DFT results

| Formula | Symmetry | Functional | Remark | Orientationally averaged effective hole mass (harmonic average) [m_0] |
|---|---|---|---|---|
| Sn2CdMgO6 | Pm | PBEsol | doubtful | 1.647 |